* Ag interstitial in a-Zr2Al2O7, charge 0, mean over cells: DFT-r2SCAN (remark: a learned potential made the glass; charge or spin leaves the guest in some cells) Bader charge of Ag (at the start of migration) 0.43 e, net spin moment (at the start of migration) 1 μB, distance from Ag to its nearest atom (at the start of migration) 2.31 Å, strain energy of the glass (at the start of migration) 1.80 eV
* extra Ag atom in borosilicate glass with four B to 15 Si, charge 0, mean over cells: DFT-r2SCAN (remark: the glass is a bond-switching model) Bader charge of Ag (at the transition state of migration) 0.14 e, net spin moment (at the transition state of migration) 1 μB, distance from Ag to its nearest atom (at the transition state of migration) 2.69 Å, strain energy of the glass (at the transition state of migration) 0.14 eV
* an extra Ag atom in amorphous HfO2, charge +1, mean over cells' lowest sites: DFT-r2SCAN (remark: a learned potential made the glass) Bader charge of Ag 0.62 e, net spin moment 0.0 μB
* orthorhombic molybdenum hemicarbide (Pbcn), Ag_i: DFT-r2SCAN Bader charge of Ag -0.33 e, magnetic moment of Ag 0 μB, relaxation volume 18.8 Å³, shortest Ag-C distance 2.37 Å, shortest Ag-Mo distance 2.45 Å
* hexagonal titanium diboride (P6/mmm), added Ag atom, having taken the site of one B, which it pushed off: DFT-r2SCAN Bader charge of Ag -0.87 e, magnetic moment of Ag 0 μB, relaxation volume 25.5 Å³, shortest Ag-B distance 2.00 Å, shortest Ag-Ti distance 2.49 Å
* substitutional Ag on the Ru site in amorphous Ru50Zr50, mean over sites: DFT-r2SCAN (remark: a learned potential made the glass) Bader charge of Ag -1.01 e, Bader volume of Ag 21.0 Å³, magnetic moment of Ag 0 μB, distance from Ag to its nearest atom 2.77 Å